Simulation summary

WSe2, recoiling Se atom, 2H polytype, bonded to 3 W, 150-atom cell at 0 K, at r2SCAN+rVV10's lattice, kicked about 3° off the line of one of its bonds, away from that neighbour, 98° from pointing at a bonded neighbour, 133° from the c axis, on a line that passes 2.3 Å from the Se atom 3.0 Å ahead, one trajectory after a recoil of 10.9 eV
functional: r²SCAN molecular dynamics
number of surviving Se vacancies: 1
number of surviving W vacancies: 0.00
total number of atoms left in interstitial, off-lattice or antisite positions: 1
like-atom replacement count: 0.00
final distance of the primary recoil atom from its original lattice site: 6.4 Å